{"formula": "corundum (aluminium oxide)", "case": "Cu interstitial, charge +3, spin 1, about S6 symmetry, nucleus: Al with 6 O at 1.80 to 2.11 Å, 2.85 Å from the atom with the most spin, mean of 6 alike", "xc": "DD-PBE0 on HSE06 geometries", "quadrupole coupling constant CQ(²⁷Al) [MHz]": -3.05, "Voronoi spin population of the atom [electrons]": -0.002}